First-principles data

Q: What does GGA-PBE give for the (010) surface of YScInN3 (Imm2) (7.1 Å film)?
A: The CBM depth below vacuum is 2.7 eV.

Q: What does GGA-PBE give for the (0001) surface of β-Ge3N4 (P63/m) (7.7 Å film)?
A: The CBM depth below vacuum is 4.9 eV.

Q: What does r²SCAN give for the (10-10) surface of wurtzite GaAs (P63mc) (14.0 Å film)?
A: The CBM depth below vacuum is 3.8 eV.
Experiment gives GaAs (cubic, F-43m) an electron affinity of 4.07 eV.

Task: estimate the HSE result for a sheet of GeSb2Se2Te2 (R3m) (1 layer) (remark: doubtful).
Answer: CBM depth below vacuum 5.1 eV

Task: estimate the r²SCAN result for the (001) surface plane of monoclinic Ag2CO3 (14.8 Å thick layer).
Answer: CBM depth below vacuum 5.4 eV

Q: What does r2SCAN+D4 give for the (11-20) surface of α-LiAlO2 (R-3m) (5.6 Å film)?
A: The CBM depth below vacuum is 2.1 eV.

Task: estimate the r²SCAN result for an isolated sheet of Sc2Se2Te (#166) (N = 3 layers).
Answer: CBM depth below vacuum 4.7 eV

Task: estimate the r²SCAN result for a thin film exposing the (0001) face of Si3N4 (approximately 7 Å thick, with Sb on the outermost N sites).
Answer: CBM depth below vacuum 3.7 eV

Task: estimate the RPBE result for the (100) surface plane of BiCuSeO (#129) (7.9 Å thick layer).
Answer: CBM depth below vacuum 3.6 eV

Q: What does r²SCAN give for the (100) surface plane of Sr2TiSnO6 (#87) (11.2 Å thick layer)?
A: The CBM depth below vacuum is 3.4 eV.

Task: estimate the revTPSS result for an isolated sheet of ordered Si0.75Ge0.25C.
Answer: CBM depth below vacuum 2.5 eV

Q: What does PBE+D3(BJ) give for the (110) surface plane of chalcopyrite-type LiPN2 (9.7 Å thick layer)?
A: The CBM depth below vacuum is 3.2 eV.

Q: What does PBE+D3 give for an isolated sheet of β-GaSe (#194) (N = 4 layers)?
A: The CBM depth below vacuum is 4.1 eV.
When GaSe (phase not stated) is measured, the electron affinity is 3.35 eV.

Q: What does GGA-PBEsol give for the (11-20) surface of In2GaN2As (P3m1) (5.4 Å film)?
A: The CBM depth below vacuum is 4.6 eV.

Q: What does GGA-PBEsol give for the (10-10) surface plane of wurtzite CdTe (#186) (7.9 Å thick layer)?
A: The CBM depth below vacuum is 3.9 eV.
As measured, CdTe (zinc blende, F-43m) has an electron affinity of 4.28 eV (300 K).

Task: estimate the GGA-PBEsol result for the (11-20) surface plane of CaCN2 (#166) (7.4 Å thick layer).
Answer: CBM depth below vacuum 1.6 eV

Q: What does PBE+D3(BJ) give for the (110) surface plane of zincblende AlN (9.3 Å thick layer)?
A: The CBM depth below vacuum is 3.0 eV.
In experiments on AlN (P63mc), the electron affinity is 1.9 eV.

Task: estimate the GGA-PBEsol result for the (10-10) surface plane of α-LiIO3 (18.7 Å thick layer).
Answer: CBM depth below vacuum 3.2 eV

Q: What does HSE give for the (11-20) surface plane of ordered Sn0.5Ge0.25Si0.25 (#160) (8.6 Å slab, dangling bonds saturated with H)?
A: The CBM depth below vacuum is 3.3 eV.

Q: What does HSE give for an isolated sheet of ordered W0.5Mo0.5S1.5Se0.5 (#6) (N = 2 layers) (remark: doubtful)?
A: The CBM depth below vacuum is 4.4 eV.

Q: What does HSE06@PBE give for a sheet of Hf2SnS6 (C2/m) (2 layers)?
A: The CBM depth below vacuum is 5.2 eV.

Q: What does HSE06@PBE give for the (110) surface plane of CsSrCl3 (#63) (4.1 Å thick layer)?
A: The CBM depth below vacuum is 2.0 eV.

Task: estimate the HSE06@PBE result for the (100) surface plane of ordered Ga0.8Al0.2As (#44) (6.0 Å thick layer).
Answer: CBM depth below vacuum 4.7 eV

Q: What does HSE06@PBE give for the (110) surface plane of antifluorite Li2Se (4.3 Å thick layer)?
A: The CBM depth below vacuum is 1.8 eV.

Q: What does HSE06@PBE give for the (11-20) surface plane of rhombohedral perovskite BiAlO3 (10.8 Å thick layer)?
A: The CBM depth below vacuum is 3.1 eV.

Task: estimate the HSE06@PBE result for the (110) surface plane of GeCSi4 (#2) (13.8 Å thick layer) (remark: doubtful: the step to a band edge, which was taken from another method's bands, may not hold here).
Answer: CBM depth below vacuum 4.5 eV

Q: What does GGA-PBE give for the (100) surface plane of MgSiO3 (#12) (6.3 Å thick layer)?
A: The CBM depth below vacuum is 2.9 eV.

Task: estimate the HSEsol result for a sheet of Hf2SSe2Te.
Answer: CBM depth below vacuum 4.8 eV

Task: estimate the WC result for the (001) surface plane of rutile-type MnF2 (9.9 Å thick layer) (remark: not the ground state).
Answer: CBM depth below vacuum 3.0 eV

Task: estimate the GGA-PBE result for the (11-20) surface of Sn2SSe (R-3m) (8.4 Å film).
Answer: CBM depth below vacuum 3.7 eV

Task: estimate the GGA-PBEsol result for a thin film exposing the (100) face of HfO2 (≈7-Å-thick layer).
Answer: CBM depth below vacuum 2.0 eV

Q: What does GGA-PBE give for the (010) surface of InAlN2 (Pmc21) (11.5 Å film)?
A: The CBM depth below vacuum is 4.1 eV.